| formula | case | method | remark | Ns↑ − Ns↓ in the atom's PAW sphere [electrons] | α minus β p-electron population in the atom's PAW sphere [electrons] | d contribution to the atomic spin moment inside the PAW sphere [electrons] |
|---|---|---|---|---|---|---|
| InGaZnO4 (amorphous, low density, 5.53 g/cm³) | In atom (neighbours O at 2.07, 2.15, 2.23, 2.24, 2.25 and 2.34 Å; nearest metal Ga at 3.09 Å; 4.01 Å from the defect) at an O vacancy (charge +1; the missing O was bonded to 2 In and 1 Zn; nearest metals In at 2.1 Å, In at 2.1 Å, Zn at 2.7 Å, Zn at 3.6 Å and Zn at 3.7 Å) | r2SCAN | a learned potential made the glass; it may ionize in a larger cell; this form is never the stable one in HSE06 | 0.002 | -0.001 | 0.000 |